PBEsol+DMFT at 600 K with a fixed double counting run on Fe9Sn [P4/mmm], double counting: fixed, bands: pbesol, kelvin: 600 finished: smaller of the magnetic-ion shares of the valence and conduction band edge states in DMFT, taken as 0 when no gap exists or a wide band sets it = 0.00 %, DMFT lasting moment m averaged over the Fe sites = 1.86 μB
r2SCAN run on monoclinic CoMnGe2 [No. 11] finished: ρ = 7.00 g/cc, decomposition energy (negative if stable) = 58 meV/atom, atomization energy per atom = 4.05 eV atom⁻¹, total density of states (TDOS) at E_F = 0.19 per eV per atom
r2SCAN run on tetragonal Mo2NdO7(001) surface [No. 136] finished: γ_surf = 0.07 J m⁻²
r2SCAN run on GeF2 [P212121] finished: ΔH_f = -2.18 eV atom⁻¹; vs expt.: formation enthalpy = -157.35 kcal/mol (298 K)